First-principles data

Crystal  Space group  Case  Method  DOS within ~0.2 eV of E<sub>F</sub> [states/eV per atom]
Fe<sub>5</sub>Ga  C2/m  spin polarization neglected  HSEsol  0.683